Simulation summary

Task: estimate the transition-state theory on rev-vdW-DF2//r2SCAN+rVV10 result for the reaction N-H* + HfI4 → N-HfI3* + HI at a full inhibitor layer of acetic acid (bound by AcOH + NH2* → C2H3O2* + NH3; 4.3 per nm²) on a-Si$_3$N$_4$ with an areal density of 4.3 per nm² for NH$_2$ and 4.3 per nm² for NH (10 Pa gas pressure, 1.16 nm² cell) (remark: not checked against measurements; its edge-sharing tetrahedra may be unusually reactive; one patch of a glass that a learned potential made; the slab has a lower form; with estimated vibrations).
Answer: Arrhenius activation energy of the surface reaction starting from the adsorbed state at 250 °C 1.72 eV, log10 of the forward rate constant from the adsorbed state (s⁻¹) at 250 °C -3.5, log k$_b$ (base 10, backward reaction, s⁻¹) at 250 °C 8.4 and log10 of the reaction probability at 250 °C -12.3

Q: What does transition-state theory on optB88-vdW//r2SCAN+rVV10 give for the reaction Ru(chd)(CO)3 → Ru(chd)(CO)2* + CO (Ru(chd)(CO)3 = tricarbonyl(1,3-cyclohexadiene)ruthenium) on amorphous HfO2 with 6.7 OH per nm² (1.19 nm² cell, gas at 10 Pa) (remark: r2SCAN+rVV10 missed its lab check on sticking probabilities; one patch of a glass that a learned potential made)?
A: The Arrhenius activation energy of the surface reaction starting from the adsorbed state at 250 °C is 1.37 eV, the log10 of the forward rate constant from the adsorbed state (s⁻¹) at 250 °C is -0.4, the log k$_b$ (base 10, backward reaction, s⁻¹) at 250 °C is 10.7 and the log10 of the reaction probability at 250 °C is -8.4.

Q: What does transition-state theory on r2SCAN+rVV10 give for the reaction Ru(dmbd)(CO)3 → Ru(dmbd)(CO)2* + CO* (Ru(dmbd)(CO)3 = tricarbonyl(2,3-dimethylbutadiene)ruthenium) at a full inhibitor layer of butanethiol (bound by BuSH → C4H9S* + ½ H2; 6.1 per nm²), less one molecule per cell, on clean (111) surface of copper (10 Pa gas pressure, 1.48 nm² cell) (remark: not checked against measurements; a higher saddle may lie on the way; from a constrained structure, not a true saddle; the inhibitors move aside, over an unknown barrier; the top may be a constrained point on the way into the layer; with estimated vibrations)?
A: The Arrhenius activation energy of the surface reaction starting from the adsorbed state at 250 °C is 2.62 eV, the lg(A/s⁻¹) for the forward reaction of the adsorbed reactant, T = 250 °C is 11.1, the log10 of the forward rate constant from the adsorbed state (s⁻¹) at 250 °C is -14.2, the log k$_b$ (base 10, backward reaction, s⁻¹) at 250 °C is 1.4 and the log10(forward TOF / s⁻¹) at 250 °C, without the back reaction is -23.7.

Task: estimate the transition-state theory on r2SCAN+rVV10 result for the reaction O-H* + RuCp2 → O-Ru(C5H5)* + CpH (RuCp2 = bis(cyclopentadienyl)ruthenium) at a full inhibitor layer of (dimethylamino)trimethylsilane (bound by SiMe3(NMe2) + H* → SiC3H9* + C2H7N; 2.8 per nm²), less one molecule per cell, on amorphous SiO2 with 4.1 OH per nm² (1.45 nm² cell, gas at 10 Pa) (remark: not checked against measurements; one patch of a glass that a learned potential made; the slab has a lower form; with estimated vibrations).
Answer: Arrhenius activation energy of the surface reaction starting from the adsorbed state at 250 °C 2.14 eV, lg(A/s⁻¹) for the forward reaction of the adsorbed reactant, T = 250 °C 11.6, log10 of the forward rate constant from the adsorbed state (s⁻¹) at 250 °C -9.1, log k$_b$ (base 10, backward reaction, s⁻¹) at 250 °C 3.1, activation energy from the local Arrhenius slope for gaseous product desorption at 250 °C 1.45 eV and log10 of the product desorption prefactor in s⁻¹ (250 °C) 18.0

Task: estimate the transition-state theory on r2SCAN+rVV10 result for the reaction Hf(MeCp)2Me(OMe) → C14H19HfO* + H* (by C-H scission; Hf(MeCp)2Me(OMe) = methoxo(methyl)bis(methylcyclopentadienyl)hafnium) at a full inhibitor layer of aniline (bound by aniline → C6H6N* + ½ H2; 1.9 per nm²), less one molecule per cell, on clean (0001) surface of ruthenium (10 Pa gas pressure, 1.57 nm² cell) (remark: not checked against measurements; an unconfirmed saddle; other bonds change too; with estimated vibrations).
Answer: Arrhenius activation energy of the surface reaction starting from the adsorbed state at 250 °C 0.04 eV, lg(A/s⁻¹) for the forward reaction of the adsorbed reactant, T = 250 °C 13.1, log10 of the forward rate constant from the adsorbed state (s⁻¹) at 250 °C 12.7, log k$_b$ (base 10, backward reaction, s⁻¹) at 250 °C 6.2 and log10 of the reaction probability at 250 °C 0.0

Q: What does transition-state theory on r2SCAN+rVV10 give for the reaction OH* + BuCCH → C6H9* + H2O (BuCCH = 1-hexyne) on a-Al$_2$O$_3$ (7.2 OH/nm²) (10 Pa gas pressure, 1.11 nm² cell) (remark: this method missed its lab check on sticking probabilities; includes a surface proton's move; one patch of a glass that a learned potential made; the slab has a lower form)?
A: The Arrhenius activation energy of the surface reaction starting from the adsorbed state at 250 °C is 1.08 eV, the lg(A/s⁻¹) for the forward reaction of the adsorbed reactant, T = 250 °C is 11.1 and the log10 of the forward rate constant from the adsorbed state (s⁻¹) at 250 °C is 0.7.

Task: estimate the transition-state theory on rev-vdW-DF2//r2SCAN+rVV10 result for the reaction Hf(NMe2)4 → C8H23HfN4* + H* (by C-H scission; Hf(NMe2)4 = tetrakis(dimethylamido)hafnium) on bare W(110) (1.13 nm² cell, gas at 10 Pa) (remark: this method missed its lab check on sticking probabilities).
Answer: Arrhenius activation energy of the surface reaction starting from the adsorbed state at 250 °C 0.26 eV, log10 of the forward rate constant from the adsorbed state (s⁻¹) at 250 °C 10.7, log k$_b$ (base 10, backward reaction, s⁻¹) at 250 °C 2.2 and log10 of the reaction probability at 250 °C 0.0